DFT results

With ωB97M-V//ωB97X-D3(BJ), we obtain for gaseous NbCl5(NHMe2) (name: pentachloro(dimethylamine)niobium) an energy change of the cation on relaxation from the neutral geometry (cation consists of weakly bound fragments) of -1.59 eV and an anion relaxation energy (E_relaxed − E_neutral geometry) of -0.37 eV.